DFT results

r²SCAN run on Ge2ScY2 (Immm, no. 71) finished: dNN(Ge–Ge) = 2.66 Å, first-neighbor distance r(Sc–Ge) = 2.73 Å, first-neighbor distance r(Y–Ge) = 3.08 Å
r²SCAN run on AlLa4MgZn2 (R-3m, no. 166) finished: first-neighbor distance r(La–Al) = 3.21 Å, first-neighbor distance r(La–Zn) = 3.23 Å, first-neighbor distance r(La–Mg) = 3.35 Å